Calculated properties

monoclinic Ge3Mn2O8 [C2/m] by r2SCAN+U shifted to the HSE06 gap => refractive index at long wavelengths 1.88, electronic permittivity 3.53, refractive index at 589 nm 1.90, birefringence at long wavelengths 0.027, birefringence at 589 nm 0.027, Abbe number 46
Ca2AmNbO6 [Pc] by r2SCAN shifted to the HSE06 gap => refractive index at long wavelengths 2.00, electronic permittivity 3.98, refractive index at 589 nm 2.04, birefringence at long wavelengths 0.033, birefringence at 589 nm 0.035, Abbe number 27
cubic MnRh2S4 [Fd-3m] by r2SCAN shifted to the HSE06 gap => refractive index at long wavelengths 3.31, electronic permittivity 10.9, refractive index at 589 nm 4.44, onset of direct absorption at 1 per μm 1.91 eV, calculated onset above band gap 0.06 eV, onset of direct absorption at 10 per μm 2.08 eV
trigonal Ba2I2Te [P-3m1] by r2SCAN+rVV10 shifted to the HSE06 gap => refractive index at long wavelengths 2.04, electronic permittivity 4.17, refractive index at 589 nm 2.14, birefringence at long wavelengths 0.031, birefringence at 589 nm 0.039, Abbe number 14
triclinic C16H15NO8 [P-1] by r2SCAN+rVV10 shifted to the HSE06 gap => refractive index at long wavelengths 1.79, electronic permittivity 3.20, refractive index at 589 nm 1.84, birefringence at long wavelengths 0.262, birefringence at 589 nm 0.295, Abbe number 19
orthorhombic C8H4N2 [Pmn2_1] by r2SCAN+rVV10 shifted to the HSE06 gap => refractive index at long wavelengths 1.82, electronic permittivity 3.31, refractive index at 589 nm 1.88, birefringence at long wavelengths 0.362, birefringence at 589 nm 0.407, Abbe number 17
orthorhombic BaClMnO2 [Cmcm] by r2SCAN+U shifted to the HSE06 gap => refractive index at long wavelengths 1.80, electronic permittivity 3.26, refractive index at 589 nm 1.84, birefringence at long wavelengths 0.187, birefringence at 589 nm 0.207, Abbe number 35
C10H15N3O2 [P2/c] by r2SCAN+rVV10 shifted to the HSE06 gap => refractive index at long wavelengths 1.84, electronic permittivity 3.38, refractive index at 589 nm 2.02, birefringence at long wavelengths 0.517, birefringence at 589 nm 0.854, onset of direct absorption at 1 per μm 2.34 eV
monoclinic Cd2NbO6Sc [P2_1/c] by r2SCAN shifted to the HSE06 gap => refractive index at long wavelengths 2.20, electronic permittivity 4.86, refractive index at 589 nm 2.28, birefringence at long wavelengths 0.034, birefringence at 589 nm 0.038, Abbe number 23
Rb2PbSn2Se4 [C2/m] by r2SCAN+rVV10 shifted to the HSE06 gap => refractive index at long wavelengths 2.99, electronic permittivity 8.95, refractive index at 589 nm 3.07, birefringence at long wavelengths 0.715, birefringence at 589 nm 0.826, onset of direct absorption at 1 per μm 1.26 eV
DyY3V4O16 [C222] by r2SCAN shifted to the HSE06 gap => refractive index at long wavelengths 2.03, electronic permittivity 4.11, refractive index at 589 nm 2.08, birefringence at long wavelengths 0.168, birefringence at 589 nm 0.183, Abbe number 28
10H-zinc sulfide [P6_3mc] by r2SCAN shifted to the HSE06 gap => refractive index at long wavelengths 2.28, electronic permittivity 5.21, refractive index at 589 nm 2.37, birefringence at long wavelengths 0.003, birefringence at 589 nm 0.004, Abbe number 20 [observed: ZnS (cubic, F-43m): electronic permittivity = 5.13; ZnS (phase not stated): refractive index = 2.37 (bulk value); ZnS (wurtzite, P63mc): size of the birefringence = 0.004 (single crystal, at 1400 nm)]
monoclinic Al2BiGaSe6 [C2/c] by r2SCAN+rVV10 shifted to the HSE06 gap => refractive index at long wavelengths 2.61, electronic permittivity 6.82, refractive index at 589 nm 2.86, birefringence at long wavelengths 0.170, birefringence at 589 nm 0.244, onset of direct absorption at 1 per μm 2.69 eV
FrRb2TaTe4 [I-42m] by r2SCAN+rVV10 shifted to the HSE06 gap => refractive index at long wavelengths 2.29, electronic permittivity 5.25, refractive index at 589 nm 2.74, birefringence at long wavelengths 0.019, birefringence at 589 nm 0.096, onset of direct absorption at 1 per μm 2.07 eV
monoclinic Br6KU [Cc] by r2SCAN+rVV10 shifted to the HSE06 gap => refractive index at long wavelengths 1.86, electronic permittivity 3.47, refractive index at 589 nm 1.94, birefringence at long wavelengths 0.019, birefringence at 589 nm 0.023, Abbe number 14
monoclinic Ca2F8MgSr [P2/m] by r2SCAN shifted to the HSE06 gap => refractive index at long wavelengths 1.46, electronic permittivity 2.12, refractive index at 589 nm 1.46, birefringence at long wavelengths 0.007, birefringence at 589 nm 0.007, Abbe number 110
monoclinic C8H10N2O3 [Cc] by r2SCAN+rVV10 shifted to the HSE06 gap => refractive index at long wavelengths 1.77, electronic permittivity 3.12, refractive index at 589 nm 1.85, birefringence at long wavelengths 0.389, birefringence at 589 nm 0.515, Abbe number 10
rhombohedral Ag2Br6PbSr [R-3] by r2SCAN+rVV10 shifted to the HSE06 gap => refractive index at long wavelengths 2.02, electronic permittivity 4.07, refractive index at 589 nm 2.09, birefringence at long wavelengths 0.035, birefringence at 589 nm 0.040, Abbe number 19
Ba2RhTeO6 [R-3m] by r2SCAN shifted to the HSE06 gap => refractive index at long wavelengths 2.69, electronic permittivity 7.24, refractive index at 589 nm 3.28, birefringence at long wavelengths 0.019, birefringence at 589 nm 0.409, onset of direct absorption at 1 per μm 1.77 eV
rhombohedral Cl8K3Na3Pb [R-3m] by r2SCAN shifted to the HSE06 gap + SOC => refractive index at long wavelengths 1.68, electronic permittivity 2.82, refractive index at 589 nm 1.71, birefringence at long wavelengths 0.008, birefringence at 589 nm 0.010, Abbe number 27
Sr2PbNiO5 [Cmc21] by r2SCAN+U shifted to the HSE06 gap => refractive index at long wavelengths 2.13, electronic permittivity 4.52, refractive index at 589 nm 2.24, birefringence at long wavelengths 0.160, birefringence at 589 nm 0.300, onset of direct absorption at 1 per μm 1.82 eV
MnO3V-II by r2SCAN+U shifted to the HSE06 gap => refractive index at long wavelengths 2.65, electronic permittivity 7.02, refractive index at 589 nm 2.95, birefringence at long wavelengths 0.393, birefringence at 589 nm 0.406, onset of direct absorption at 1 per μm 1.60 eV
trigonal Ba4CaMn2O9 [P321] by r2SCAN+U shifted to the HSE06 gap => refractive index at long wavelengths 2.08, electronic permittivity 4.34, refractive index at 589 nm 2.15, birefringence at long wavelengths 0.075, birefringence at 589 nm 0.090, Abbe number 21
Zn2(O2)F4 [Cm] by r2SCAN+rVV10 shifted to the HSE06 gap => refractive index at long wavelengths 1.48, electronic permittivity 2.18, refractive index at 589 nm 1.49, birefringence at long wavelengths 0.064, birefringence at 589 nm 0.066, Abbe number 64
orthorhombic CdCsLaSe3 [Cmcm] by r2SCAN+rVV10 shifted to the HSE06 gap => refractive index at long wavelengths 2.28, electronic permittivity 5.20, refractive index at 589 nm 2.42, birefringence at long wavelengths 0.107, birefringence at 589 nm 0.135, Abbe number 12
tetragonal AgCs3F5 [P4/mbm] by r2SCAN shifted to the HSE06 gap => refractive index at long wavelengths 1.57, electronic permittivity 2.45, refractive index at 589 nm 1.59, birefringence at long wavelengths 0.025, birefringence at 589 nm 0.031, Abbe number 38
tetragonal BeSiTe4Tl2 [I-42m] by r2SCAN shifted to the HSE06 gap + SOC => refractive index at long wavelengths 3.44, electronic permittivity 11.8, refractive index at 589 nm 3.95, birefringence at long wavelengths 0.101, birefringence at 589 nm 0.769, onset of direct absorption at 1 per μm 0.99 eV
rhombohedral F3O3Tl3W [R3] by r2SCAN shifted to the HSE06 gap + SOC => refractive index at long wavelengths 2.04, electronic permittivity 4.18, refractive index at 589 nm 2.11, birefringence at long wavelengths 0.098, birefringence at 589 nm 0.110, Abbe number 20
triclinic Cd2MnO6Pa [P-1] by r2SCAN+U shifted to the HSE06 gap => refractive index at long wavelengths 2.10, electronic permittivity 4.42, refractive index at 589 nm 2.16, birefringence at long wavelengths 0.116, birefringence at 589 nm 0.131, Abbe number 26
monoclinic Cs3F6La [C2/m] by r2SCAN shifted to the HSE06 gap => refractive index at long wavelengths 1.48, electronic permittivity 2.18, refractive index at 589 nm 1.48, birefringence at long wavelengths 0.003, birefringence at 589 nm 0.003, Abbe number 78
Ba2Ag2ZnO2Se2 [I4/mmm] by r2SCAN shifted to the HSE06 gap => refractive index at long wavelengths 2.50, electronic permittivity 6.25, refractive index at 589 nm 2.66, birefringence at long wavelengths 0.119, birefringence at 589 nm 0.304, onset of direct absorption at 1 per μm 1.49 eV
tetragonal Bi2FrMg4Sb [P4/mmm] by r2SCAN+rVV10 shifted to the HSE06 gap => refractive index at long wavelengths 3.05, electronic permittivity 9.31, refractive index at 589 nm 3.69, birefringence at long wavelengths 0.000, birefringence at 589 nm 0.037, onset of direct absorption at 1 per μm 1.67 eV